{"compound": "tetragonal Ta5W(110) slab", "space_group": "P4/mmm, #123", "system": "6.9 Å slab", "method": "LDA", "remark": "doubtful: it includes the strain energy of another functional's geometry", "surface energy [J/m²]": 3.1}
{"compound": "monoclinic ZrSi2O6(001) slab", "space_group": "C2/c, #15", "system": "10.2 Å slab", "method": "GGA-PBEsol", "surface energy [J/m²]": 1.5}
{"compound": "trigonal Mg2Cd2S3Te(11-20) slab", "space_group": "P3m1, #156", "system": "6.3 Å slab", "method": "vdW-DF2", "remark": "doubtful: it includes the strain energy of another functional's geometry", "surface energy [J/m²]": 0.4}
{"compound": "tetragonal BaAu2Ga2(100) slab", "space_group": "I4/mmm, #139", "system": "4.5 Å slab", "method": "GGA-PBEsol", "surface energy [J/m²]": 0.9}
{"compound": "orthorhombic Ta4Pd(010) slab", "space_group": "Fmmm, #69", "system": "4.5 Å slab", "method": "PET-OMat-S (machine-learned potential)", "surface energy [J/m²]": 2.2}
{"compound": "orthorhombic cesium tetrafluoroborate(001) slab", "space_group": "Pnma, #62", "system": "11.5 Å slab", "method": "HSE", "surface energy [J/m²]": 0.1}
{"compound": "rhombohedral Pb5Se2Te3(11-20) slab", "space_group": "R-3m, #166", "system": "8.9 Å slab", "method": "r2SCAN+rVV10", "surface energy [J/m²]": 0.4}
{"compound": "monoclinic Ti4TaRu(010) slab", "space_group": "C2/m, #12", "system": "11.1 Å slab", "method": "r2SCAN+SOC", "surface energy [J/m²]": 2.2}
{"compound": "tetragonal Sc2RuSn(110) slab", "space_group": "P4/mmm, #123", "system": "9.1 Å slab", "method": "MACE-MPA-0 (machine-learned potential)", "surface energy [J/m²]": 1.2}
{"compound": "MgLa2Zn", "space_group": "P4/mmm", "system": "(110) surface, 8.0 Å film", "method": "HSE", "remark": "doubtful: it includes the strain energy of another functional's geometry", "surface energy [J/m²]": 0.8}
{"compound": "CaAl2Si2-type BaMg2As2(11-20) slab", "system": "13.4 Å slab", "method": "BLYP", "remark": "doubtful: it includes the strain energy of another functional's geometry", "surface energy [J/m²]": 0.5}
{"compound": "trigonal CuSnSb(11-20) slab", "space_group": "P3m1, #156", "system": "10.1 Å slab", "method": "HSE", "remark": "doubtful: it includes the strain energy of another functional's geometry", "surface energy [J/m²]": 0.5}